First-principles data

## Ru₅NiV₄ (P4/mmm)
DFT (r2SCAN) results
absorptive part of the interband relative permittivity at 0.5 eV: 123
absorptive part of the interband relative permittivity at 0.75 eV: 78
absorptive part of the interband relative permittivity at 1 eV: 53
absorptive part of the interband relative permittivity at 1.25 eV: 40
absorptive part of the interband relative permittivity at 1.5 eV: 42
absorptive part of the interband relative permittivity at 2 eV: 41

## CuNi₉Sb₂ (P4/mmm)
DFT (r2SCAN) results
single-crystal elastic constant C11: 285 GPa
single-crystal elastic constant C12: 135 GPa
single-crystal elastic constant C13: 153 GPa
single-crystal elastic constant C33: 263 GPa
single-crystal elastic constant C44: 107 GPa
single-crystal elastic constant C66: 93.9 GPa

## MnRaF₆ (R3̄m)
hybrid DFT (HSE06) results
calculated band gap Eg: 5.36 eV

## quadruple perovskite Fe₄Cu₃LuO₁₂
r2SCAN+U results
maximum local spin magnetic moment μ_spin within a sphere: 3.89 Bohr magnetons